{"formula": "MgHg2Cd2Te5", "sg": "I-4m2", "case": "holes", "xc": "HSE06 with spin–orbit coupling", "600 K Seebeck coefficient when doped to 1e+18 carriers per cubic centimeter [μV/K]": 556, "600 K Seebeck coefficient when doped to 1e+19 carriers per cubic centimeter [μV/K]": 360, "600 K Seebeck coefficient when doped to 1e+20 carriers per cubic centimeter [μV/K]": 177, "600 K Seebeck coefficient when doped to 1e+21 carriers per cubic centimeter [μV/K]": 52}